Calculated properties

Crystal & Case & Method & Remark & Result \\
\hline
initially clean ZrN(100) with 1.2 nm⁻² of N replaced, each by 3 F & reaction N(surface) + 3 HF(g) → 3 F(surface) + NH3(g), lateral cell area of 0.84 nm² & RPBE//r²SCAN+rVV10 & not checked against measurements & average reaction energy from zero to this coverage -3.74 eV \\
initially bare 4H-SiC(11-20), after adsorbing 14.9 Cl per nm² & reaction Cl(g) → Cl(surface), 1.07 nm² cell & r²SCAN+rVV10 & this method missed its lab check on metals; a rebuilt layer, which a real surface needn't reach & average reaction energy from zero to this coverage -3.24 eV \\
Pd(111) + 3.8 Cl/nm² (adsorbed on the bare surface) & reaction Cl(g) → Cl(surface), lateral cell area of 0.79 nm² & RPBE//r²SCAN+rVV10 & r2SCAN+rVV10 missed its lab check; its electronic state is in doubt; r2SCAN+rVV10's magnetism here may be an artefact & average reaction energy from zero to this coverage -2.57 eV \\
originally adsorbate-free Si(111) in the (2×2) adatom/rest-atom reconstruction, with 5.2 I nm⁻² added by adsorption & reaction 1/2 I2(g) → I(surface), lateral cell area of 1.53 nm² & r²SCAN+rVV10 & this method missed its lab check on metals; a rebuilt layer, which a real surface needn't reach & average reaction energy from zero to this coverage -1.96 eV; coverage-averaged reaction energy, 3.9 nm⁻² → this coverage -1.73 eV \\
initially bare Rh(111), after adsorbing 5.4 N per nm² & reaction 1/2 N2(g) → N(surface), 0.75 nm² cell & RPBE//r²SCAN+rVV10 & r2SCAN+rVV10 missed its lab check; r2SCAN+rVV10's magnetism here may be an artefact & average reaction energy from zero to this coverage 0.10 eV; coverage-averaged reaction energy, 4.0 nm⁻² → this coverage 0.23 eV \\
Nb(110) + 9.8 S/nm² (adsorbed on the bare surface) & reaction H2S(g) → S(surface) + H2(g), lateral cell area of 0.92 nm² & rev-vdW-DF2//r²SCAN+rVV10 & r2SCAN+rVV10 missed its lab check; a rebuilt layer, which a real surface needn't reach & average reaction energy from zero to this coverage -2.75 eV \\
OH/H-terminated Ge(100)-(2×1), one OH and one H per dimer with the OH all on one side of the row, with 0.8 OH per nm² replaced by Cl & reaction OH(surface) + HCl(g) → Cl(surface) + H2O(g), lateral cell area of 1.28 nm² & HSE06//r²SCAN+rVV10 & r2SCAN+rVV10 missed its lab check on metals & average reaction energy from zero to this coverage -0.61 eV \\
diamond(100)-(2×1), with one H on each dimer atom, after replacing 1.0 H per nm² by Br & reaction H(surface) + HBr(g) → Br(surface) + H2(g), lateral cell area of 1.01 nm² & r²SCAN+rVV10 & this method missed its lab check on metals & average reaction energy from zero to this coverage 0.52 eV \\
chlorine-modified α-Al2O3(1-102) (4.1 O/nm² of the bare surface replaced, each by 2 Cl) & reaction O(surface) + Cl2(g) → 2 Cl(surface) + 1/2 O2(g), lateral cell area of 1.22 nm² & r²SCAN+rVV10 & not checked against measurements; a rebuilt layer, which a real surface needn't reach & average reaction energy from zero to this coverage -0.61 eV \\
GaN(10-10) passivated by one OH on each outermost Ga and one H on each outermost N, after replacing 1.0 OH per nm² by F & reaction OH(surface) + HF(g) → F(surface) + H2O(g), lateral cell area of 0.99 nm² & HSE06//r²SCAN+rVV10 & not checked against measurements & average reaction energy from zero to this coverage -0.28 eV \\
SrO-terminated, hydroxylated and reconstructed tetragonal SrTiO3(001) surface with two-Sr-bridging OH and lattice OH, after uptake of 1.7 HF per nm² & reaction HF(g) → HF(surface, split or whole), lateral cell area of 1.21 nm² & rev-vdW-DF2//r²SCAN+rVV10 & not checked against measurements & average reaction energy from zero to this coverage -1.66 eV; coverage-averaged reaction energy, 0.8 nm⁻² → this coverage -1.70 eV \\
Ru(0001) + 4.0 I/nm² (adsorbed on the bare surface) & reaction 1/2 I2(g) → I(surface), lateral cell area of 0.76 nm² & r²SCAN+rVV10 & this method missed its lab check & average reaction energy from zero to this coverage -2.78 eV; coverage-averaged reaction energy, 1.3 nm⁻² → this coverage -2.80 eV \\